[r²SCAN] amorphous In-Ga-Zn oxide (In:Ga:Zn = 2:1:1), O atom (bonded to 1 In and 2 Ga at 1.86 to 2.13 Å), defect-free, quenched sample 5 (remark: such values missed their lab check; a learned potential made the glass): ¹⁷O quadrupole coupling constant (C_Q) = 4.89 MHz, ηQ = 0.37
[HSE06] ZrO2:Nb,N (P21/c monoclinic) with 3.12% cation-site Nb and 1.56% anion-site N, stress-free, one quasi-random Zr31NbO63N cell (remark: not checked against measurements): mean high-frequency relative permittivity = 4.61
[ωB97M-V/C-PCM//B3LYP-D4 with no outer waters] addition of one C5H7O2⁻ ligand to [Cu(H2O)4]⁺ in water to form neutral [Cu(C5H7O2)(H2O)] with loss of 3 H2O, ligand, in any protonation state: acetylacetonate (remark: the same calculation in ωB97M-V/SMD missed its lab check): log10 of the association constant at 25 °C = 12.9
[LAK on r²SCAN geometries] Bi-doped Ge (Fd-3m, 2.0×10²⁰ cm⁻³, 0.463 at.% substitutional Bi), periodic array of neutral dopants, at the undoped r2SCAN lattice, no spin-orbit coupling, conduction band edge taken at L (remark: the same calculation in HSE06 missed its lab check): calculated change in Eg with doping (host-like valence edge to host-like conduction edge) = -0.023 eV
[r²SCAN ΔSCF on r²SCAN+rVV10 geometries] amorphous SiO2 surface with OH at an areal density of 4.1 nm⁻², C atom (in a molecule with no bond to the surface; bonded to 3 H and C; one of 4 alike) of intact adsorbed Si(OEt)4, coverage 0.69 per nm² (remark: not checked against measurements; one small patch, and a learned potential made the glass; the surface is metastable, as it has a lower form): core-level C 1s binding-energy shift (relative to C bonded to 3 H and C in gaseous Si(OEt)4) = -0.01 eV, initial-state part of the C 1s shift (relative to C bonded to 3 H and C in gaseous Si(OEt)4) = 0.43 eV, final-state (screening) part of the C 1s shift (relative to C bonded to 3 H and C in gaseous Si(OEt)4) = -0.44 eV
[CCSD(T)//ωB97X-D3(BJ)] reaction FeCl2(g) + e⁻ → FeCl⁺(g) + Cl⁻(g) + e⁻ (remark: not checked against measurements): minimum energy thermochemically required for the reaction at 0 K = 9.17 eV
[r²SCAN+rVV10] (0001) surface of rhenium carrying 1.0 Br per nm² on the terrace, etch step *ReBr2 + *Br → ReBr3(g) (the Re is an adatom, and takes Br from the terrace), 1.05 nm² cell: zero-point correction to the activation barrier (from an intermediate) = -0.01 eV
[a collision-limit estimate on r²SCAN-D4//PBE0-D3(BJ)] the gas-phase reaction [GaH2(SMe)]2 → 2 GaH2(SMe) (remark: not checked against measurements): upper limit of log10 k∞ (k∞ in s⁻¹) at 200 °C = 2.7, upper limit of log10 k∞ (k∞ in s⁻¹) at 300 °C = 5.5, upper limit of log10 k∞ (k∞ in s⁻¹) at 400 °C = 7.5
[r²SCAN-D4//ωB97X-D3(BJ)] gas-phase dissociative electron attachment e⁻ + GeHMe3 → GeMe3⁻ + H (remark: not checked against measurements): minimum energy thermochemically required for the reaction at 0 K = 2.38 eV
[r²SCAN+rVV10] bare (100) face of TiN, O atom (bonded to H and C; donating an H bond to N) of intact adsorbed HCOOH, coverage 0.86 per nm² (remark: at best metastable, as a reacted form is lower): O–H bond length = 1.11 Å, O–C bond length = 1.29 Å, H···A contact length of the donated hydrogen bond (A = N) = 1.45 Å, Δz above the uppermost heavy atom of the adsorbate-free surface = 2.6 Å
[ωB97M-V//ωB97X-D3(BJ)] gaseous Mo(C2H4)⁻, quartet, anion of: (ethylene)molybdenum (remark: a ground state's spin is unsure; spin-contaminated): Eel(S = 5/2) − Eel(S = 3/2) = 0.12 eV
[r²SCAN+rVV10] hydroxylated monoclinic HfO2(-111) with 2.3 terminal and 2.3 bridging OH/nm², reaction O-H* + O-Hf(MeCp)2(OMe)* → (O)2Hf(MeCp)2* + MeOH (later ligand exchange; following O-H* + Hf(MeCp)2Me(OMe) → O-Hf(MeCp)2(OMe)* + CH4; the grafted Hf is bonded to one O of the surface), 1.31 nm² cell (remark: other bonds change too): transition-state Bader charge of the reacting H atom = 0.64 e
[GGA-PBEsol] single Ir adatom on the fcc Ir (311) surface, ideal cut (remark: the same calculation in r2SCAN missed its lab check): diffusion barrier Em along [0-11] = 1.01 eV, Q (E_form + E_mig, diffusion ∥ [0-11]) = 1.61 eV, migration barrier across [0-11] = 1.82 eV, activation energy for diffusion perpendicular to [0-11] (sum of formation and migration energies) = 2.42 eV
[HSE06] Se_In point defect in suspended monolayer InSe (remark: the defect holds the carrier little better than the perfect sheet does; such values missed their lab check): double donor level (+/2+) above Ev = -0.41 eV, double donor level (+/2+) below Ec = 2.68 eV, position of the +2/+1 defect transition level relative to E_vac = -6.85 eV
[r²SCAN] yttrium-substituted HfO2 in the ferroelectric o-phase (Pca21) with a cation doping level of 6.25%, a compensating vacancy concentration of 1.56% of O sites and sequential dopant filling of adjacent (001) cation layers, stress-free, Hf30Y2O63 cell: mean static relative permittivity at constant strain = 21.9, static dielectric tensor component ε11 at fixed strain, with 1 along the long axis a = 19.4, low-frequency dielectric constant along [010], clamped cell = 23.2, static dielectric constant along the polar c axis at fixed strain = 23.1
[r²SCAN+rVV10//rev-vdW-DF2] elementary step CHC* + * → CH* + C* on Rh(111) (remark: the same calculation in rev-vdW-DF2 missed its lab check; the slab's lower magnetic state isn't used): activation barrier relative to the adsorbed reactant = 0.85 eV